{"compound": "Li1 Rh1 Se2(10-10) slab", "space_group": "No. 164", "system": "9.8 Å film", "method": "MS2", "electron affinity [eV]": 5.20}
{"compound": "Rb2Sb2SSe3", "space_group": "P1", "system": "Bi substituting for Se (site 2 of 3), 1 in 12", "method": "r2SCAN+D3(BJ)", "total spin moment per cell [μB]": 1, "largest atomic spin magnetic moment [μB]": 0.347}
{"compound": "Sr5N2S2", "space_group": "C2/m", "system": "(110) surface, 13.4 Å film", "method": "HSE06 hybrid DFT", "mean nearest-neighbour distance [Å]": 2.599, "film thickness (nucleus to nucleus) [Å]": 12.18, "closest atom–atom distance [Å]": 2.431}
{"compound": "As2 Ge1 Mg1", "space_group": "No. 122", "method": "mTASK", "computed width of the largest electronic gap close to EF [eV]": 2.103, "computed gap between the highest occupied and lowest unoccupied levels [eV]": 2.103}
{"compound": "Ca1 Fe1 Ir1 P2(100) slab", "space_group": "No. 119", "system": "7.8 Å film", "method": "r2SCAN meta-GGA", "remark": "doubtful: the cells may differ in a second way, such as a distortion that only some of them made, so their differences needn't come from the stated change", "work function Φ [eV]": 4.10}
{"compound": "Hf5 N6 Ti1", "space_group": "No. 155", "system": "Na-on-Hf substitution (Na_Hf) (site 1 of 2), 1 in 20", "method": "HSE06 hybrid DFT", "substitution energy [eV]": 2.85}
{"compound": "C1 Hf2 In2 Ti4(101) slab", "space_group": "No. 139", "system": "19.6 Å film", "method": "r2SCAN meta-GGA", "mean nearest-neighbour distance [Å]": 2.329, "film thickness (nucleus to nucleus) [Å]": 17.87, "closest atom–atom distance [Å]": 2.076}
{"compound": "Mo4 V1(001) slab", "space_group": "No. 12", "system": "5.3 Å film", "method": "DFT (PBEsol)", "computed band gap [eV]": 0.00}
{"compound": "Ir1 Ti3(010) slab", "space_group": "No. 71", "system": "6.6 Å film", "method": "HSE06 hybrid DFT", "DOS within ~0.2 eV of EF [states/eV per atom]": 0.853}
{"compound": "TiV5", "system": "(110) film, about 14 Å thick ({211} on the underlying cubic axes), with Cr for the outermost V", "method": "r2SCAN meta-GGA", "DOS within ~0.2 eV of EF [states/eV per atom]": 1.389}
{"compound": "Ir3 Rh1(100) slab", "space_group": "No. 139", "system": "3.8 Å film", "method": "HSE06 hybrid DFT", "work function Φ [eV]": 5.65}
{"compound": "La2 O2 Sb1", "space_group": "No. 139", "method": "HSE06 hybrid DFT", "DOS within ~0.2 eV of EF [states/eV per atom]": 0.147}
{"compound": "Ge2 Mn3 Si1 Zr3", "system": "film, in (10-10) orientation,, about 11 Å thick (on the ordered crystal's own axes), with Ga for the outermost Ge", "method": "vdW-DF2", "work function Φ [eV]": 3.53}
{"compound": "ordered In0.625Ga0.375N", "space_group": "No. 6", "system": "S-on-N substitution (S_N) (site 7 of 8), 1 in 16", "method": "DFT (PBEsol)", "computed gap between the highest occupied and lowest unoccupied levels [eV]": 0.000}
{"compound": "Ba1 F6 Si1", "space_group": "No. 225", "method": "TPSSh", "computed width of the largest electronic gap close to EF [eV]": 8.567, "computed gap between the highest occupied and lowest unoccupied levels [eV]": 8.567}
{"compound": "Ge4 In1 Sr2 Zn3", "space_group": "No. 115", "system": "Si-on-Ge substitution (Si_Ge) (site 3 of 3), 25% Si", "method": "r2SCAN meta-GGA", "a [Å]": 4.481, "c-axis lattice parameter [Å]": 10.61, "mean dopant–neighbour distance over the 5 closest atoms [Å]": 2.633, "relative change in mean atomic volume [%]": -1.249}
{"compound": "C1 Ge2 Si5", "space_group": "No. 156", "method": "HSE06 hybrid DFT", "DOS within ~0.4 eV of EF [states/eV per atom]": 0.034}
{"compound": "Cu1 P1 Y1(11-20) slab", "space_group": "No. 187", "system": "5.8 Å film", "method": "DFT-LDA", "work function Φ [eV]": 4.04}
{"compound": "Mo1 Ta3 W3", "space_group": "No. 8", "system": "Re-on-W substitution (Re_W) (site 1 of 3), 1 in 12", "method": "SG4", "remark": "doubtful: it includes the strain energy of another functional's geometry", "substitution energy [eV]": -0.32}
{"compound": "Ca2CoSn8", "space_group": "P4/mmm", "method": "AM05", "DOS within ~0.4 eV of EF [states/eV per atom]": 0.468}
{"compound": "Mo10 Ta1(100) slab", "space_group": "No. 12", "system": "16.8 Å film", "method": "DFT (PBEsol)", "work function Φ [eV]": 3.83}
{"compound": "N4 Sc4 Ti1(100) slab", "space_group": "No. 87", "system": "3.5 Å film", "method": "r2SCAN meta-GGA", "DOS within ~0.2 eV of EF [states/eV per atom]": 0.611}
{"compound": "Sr3Cu2Zn2As4", "space_group": "P-3m1", "system": "neutral Cu-on-As antisite (3-fold site), 33-atom cell", "method": "HISS", "DOS within ~0.4 eV of EF [states/eV per atom]": 0.172}
{"compound": "D019 WCo3", "space_group": "No. 194", "system": "Si-on-Co substitution (Si_Co), 1 in 18", "method": "r2SCAN meta-GGA", "a [Å]": 5.066, "c-axis lattice parameter [Å]": 4.122, "mean dopant–neighbour distance over the 12 closest atoms [Å]": 2.544, "relative change in mean atomic volume [%]": 0.556}
{"compound": "ordered CdSe0.4Te0.6", "space_group": "No. 8", "system": "Sb-on-Se substitution (Sb_Se), 1 in 6", "method": "SevenNet-l3i5 (machine-learned potential)", "substitution energy [eV]": 1.33}
{"compound": "Hf1 S1 Te1", "space_group": "No. 11", "system": "neutral Cu at an interstitial site (Cu_i), 24-atom cell", "method": "rVV10", "DOS within ~0.4 eV of EF [states/eV per atom]": 0.268}
{"compound": "Ag1 Cu1 Pt8", "space_group": "No. 83", "method": "r2SCAN meta-GGA", "calculated density [g/cm3]": 19.04, "mean nearest-neighbour distance [Å]": 2.721, "a [Å]": 6.223, "c-axis lattice parameter [Å]": 3.902, "avg. distance from Cu to its 12 NNs [Å]": 2.737, "avg. distance from Ag to its 12 NNs [Å]": 2.810}
{"compound": "As4 Be2 Ge1 Si1", "space_group": "No. 82", "method": "DFT (PBEsol)", "me* [m_0]": 0.30}
{"compound": "Au6 Cu1 In1 Sn8", "space_group": "No. 164", "system": "Bi-on-Sn substitution (Bi_Sn) (site 2 of 4), 1 in 24", "method": "HSE06 hybrid DFT", "remark": "doubtful", "DOS within ~0.4 eV of EF [states/eV per atom]": 0.299}
{"compound": "Cs1 La2 Na3 O12 Ru2", "space_group": "No. 115", "method": "SevenNet-l3i5 (machine-learned potential)", "remark": "doubtful: the cell and its end members may not have kept one structure", "formation energy referenced to the Fm-3m phases of Cs2LaRuO6 and Na2LaRuO6 [meV/atom]": -1.315}
{"compound": "Ge1 O1", "system": "P-on-O substitution (P_O) in a sheet, 1 in 16", "method": "r2SCAN meta-GGA", "remark": "doubtful", "work function Φ [eV]": 5.25}
{"compound": "Ca3 N3 W1(0001) slab", "space_group": "No. 176", "system": "7.5 Å film", "method": "HSE06 hybrid DFT", "DOS within ~0.2 eV of EF [states/eV per atom]": 0.216}